First-principles data

the MoOCl2 + CH3Cl abstraction channel of the gas-phase MoOCl3 + CH3 reaction was studied in transition-state theory with Eckart tunneling on ωB97M-V//ωB97X-D3(BJ) (remark: not checked against measurements), where its log10 of the per-collision reaction probability at 100 °C in the high-pressure limit equals -8.5, its log10 of the per-collision reaction probability at 200 °C in the high-pressure limit equals -7.6, its log10 of the per-collision reaction probability at 300 °C in the high-pressure limit equals -7.0 and its log10 of the per-collision reaction probability at 400 °C in the high-pressure limit equals -6.5.
Within rev-vdW-DF2//r2SCAN+rVV10, the reaction O-H* + HfCpCl3 → O-HfCl3* + CpH (HfCpCl3 = trichloro(cyclopentadienyl)hafnium) at a full inhibitor layer of bis(dimethylamino)dimethylsilane (bound by SiMe2(NMe2)2 + H* → SiC4H12N* + C2H7N; 1.7 per nm²), less one molecule per cell, on amorphous HfO2 surface bearing 6.7 OH groups per nm² (1.19 nm² of surface per supercell) (remark: not checked against measurements; includes a rearrangement of the surface; one patch of a glass that a learned potential made; other bonds change too) is found to have a reaction energy from the separated reactants to the adsorbed products of -1.20 eV.
A nickel-for-gallium substitution in wurtzite GaN [P63mc, no. 186] (charge 0, spin 3/2, about C3v symmetry, nucleus: Ga with 4 N at 1.94 to 1.95 Å, 3.18 Å from the atom with the most spin, mean of 6 alike) was studied in r2SCAN on HSE06 geometries (remark: the isotropic part lacks core polarization; in a test radical the isotropic part was over 25% off the all-electron value), where its A_iso(⁶⁹Ga) equals -4.09 MHz and its axial hyperfine coupling constant b of ⁶⁹Ga (with A∥ = a + 2b) equals 0.92 MHz.
Within DD-RSH-CAM, a strontium-for-indium substitution in bixbyite In2O3 (8a site, CN = 6 (O), d_avg = 2.18 Å) (remark: this method missed its lab check on levels) is found to have a ZPL (e⁻ capture at q = 0) of 2.01 eV, a relaxation energy for electron capture in charge state 0 of 1.42 eV, an avg. phonon energy (e⁻ capture at q = 0) of 42 meV, a lower bound on the electron–phonon coupling strength (Huang–Rhys S) for electron capture at defect charge 0 of 33.6 and a classical ΔEb for nonradiative electron capture at charge 0 of 0.06 eV.
a substitutional I atom in the top layer of Ti(0001) (I does not stay on-site when relaxed) was studied in BEEF-vdW on rescaled rev-vdW-DF2 geometries (remark: the same calculation in rev-vdW-DF2 missed its lab check on pure metals; magnetic, but relaxed without spin; metastable, as a structure with a displaced host atom lies lower; reference state: magnetic, but relaxed without spin), where its E_segr from a like site at 4.5 Å depth to this site (negative if exothermic) equals -2.83 eV.
Within r2SCAN-D4//ωB97X-D3(BJ), PF3⁻ formation from Mo(CO)4(PF3) by gas-phase DEA with loss of neutral Mo(CO)4 (remark: not checked against measurements) is found to have a thermochemical onset at 0 K of 1.69 eV.
Within PBEsol + Landauer transport, Ta at the Σ5 (210)[001] symmetric tilt grain boundary of Ir (fcc) (substituted for Ir, areal solute concentration 6.05 atoms/nm²) (remark: the same calculation in r2SCAN missed its lab check on pure metals' clean boundaries; may not be converged) is found to have an increase in resistance-area product over the clean boundary of 0.622 fΩ m², a resistance–area product (RA) of 1.07 fΩ m², a mean electron reflection probability of 68.8 % and a Landauer G/A of 0.6436 ×10¹⁵ S/m².
Within r²SCAN, the L12 Al3Sc(111) / 4 atomic planes of rock-salt TiN(001) / L12 Al3Sc(111) junction (listed from the bottom up, matched at 3:10:3 surface cells, strained by up to 2.3%, close-packed rows parallel, the two leads aligned) (remark: this method missed its lab check; an idealized interface) is found to have a W_adh of the upper Al3Sc on TiN of 1.31 J m⁻².